Simulation summary

With r²SCAN, we obtain for Ag8ZnAl2 (C2/m) a mean interband ε2 from 800 to 2500 nm of 35.

Calculations on Zr6In5Sn (Immm) with r²SCAN yield a mean interband ε2 from 800 to 2500 nm of 19.

With r²SCAN, we obtain for Fe2NbAl (P4/mmm) a mean interband ε2 from 800 to 2500 nm of 38.

With r²SCAN, we obtain for AuAs2 (Pnnm) a mean interband ε2 from 800 to 2500 nm of 24.

Calculations on Ca2Ga2Si (C2/m) with r²SCAN yield a mean interband ε2 from 800 to 2500 nm of 18.

With r²SCAN, we obtain for LaY2Cu2Ga2 (R-3m) a mean interband ε2 from 800 to 2500 nm of 28.

Calculations on FeRh4Zn2Ga (P4/mmm) with r²SCAN yield a mean interband ε2 from 800 to 2500 nm of 23.

Calculations on TiTa2V2B6 (Cmmm) with r²SCAN yield a mean interband ε2 from 800 to 2500 nm of 39.

With r²SCAN, we obtain for NiPdSi2 (Pmc21) a mean interband ε2 from 800 to 2500 nm of 22.

With r²SCAN, we obtain for Y3Pt12Sb (P4/mmm) a mean interband ε2 from 800 to 2500 nm of 33.

Calculations on LaPdSi3 (I4mm) with r²SCAN yield a mean interband ε2 from 800 to 2500 nm of 30.

Calculations on Zr2Pt3Si4 (Cmce) with r²SCAN yield a mean interband ε2 from 800 to 2500 nm of 29.